AlGaIn2O6 (P-6m2, hexagonal), -1.5% [11-20] uniaxial strain by HSE06+D3(BJ)-ATM -> calculated electronic band gap 3.79 eV